CsAlO2 (space group Fd-3m), holes / r2SCAN with spin–orbit coupling / Seebeck coefficient S at T = 300 K and doping concentration 1e+18 cm⁻³ 756 μV/K / Seebeck coefficient S at T = 300 K and doping concentration 1e+19 cm⁻³ 558 μV/K / Seebeck coefficient S at T = 300 K and doping concentration 1e+20 cm⁻³ 360 μV/K / Seebeck coefficient S at T = 300 K and doping concentration 1e+21 cm⁻³ 162 μV/K